Computed values

[r²SCAN+rVV10] HF adsorbed on α-cristobalite SiO2(101) with 4.9 Si-CH3 per nm², coverage 0.61 per nm², intact (remark: not checked against measurements): adsorption energy (negative if bound) = -0.47 eV